Q: What does DFT-HSE06 give for amorphous Al53Si35Sr12 oxynitride with 15% N (remark: a learned potential made the glass)?
A: The computed Eg including tail states is 4.420 eV.

Q: What does DFT-r2SCAN give for amorphous SiAlYOxNy (Si:Al:Y = 52:40:8, O:N = 93:7) (remark: a learned potential made the glass)?
A: The computed Eg including tail states is 3.761 eV.

Q: What does DFT-HSE06 give for amorphous SiAlLaOxNy (Si:Al:La = 58:25:17, O:N = 61:39) (remark: a learned potential made the glass)?
A: The computed Eg including tail states is 4.289 eV.

Q: What does DFT-HSE06 give for amorphous Si0.49Al0.39Mg0.12O1.685 (remark: a learned potential made the glass)?
A: The computed Eg including tail states is 5.615 eV.

Q: What does DFT-HSE06 give for amorphous La0.45Si0.35Sc0.2O1.675 (remark: a learned potential made the glass)?
A: The computed Eg including tail states is 5.662 eV.

Task: estimate the DFT-r2SCAN result for amorphous Mg35Al31Si18Y16 oxide (remark: a learned potential made the glass).
Answer: computed Eg including tail states 4.098 eV

Task: estimate the DFT-HSE06 result for amorphous La0.58Si0.36Y0.06O1.68 (remark: a learned potential made the glass).
Answer: computed Eg including tail states 5.441 eV

Task: estimate the DFT-HSE06 result for amorphous Si63La32Ti5 oxynitride with 35% N (remark: a learned potential made the glass).
Answer: computed Eg including tail states 3.896 eV

Task: estimate the DFT-HSE06 result for amorphous SiScSrTaOxNy (Si:Sc:Sr:Ta = 50:26:18:6, O:N = 63:37) (remark: a learned potential made the glass).
Answer: computed Eg including tail states 4.098 eV

Q: What does DFT-HSE06 give for amorphous SiSrOxNy (Si:Sr = 83:17, O:N = 81:19) (remark: a learned potential made the glass)?
A: The computed Eg including tail states is 4.714 eV.

Q: What does DFT-HSE06 give for amorphous Si0.6Y0.24Al0.16O1.8 (remark: a learned potential made the glass)?
A: The computed Eg including tail states is 6.004 eV.

Q: What does DFT-HSE06 give for amorphous La59Si41 oxynitride with 24% N (remark: a learned potential made the glass)?
A: The computed Eg including tail states is 4.182 eV.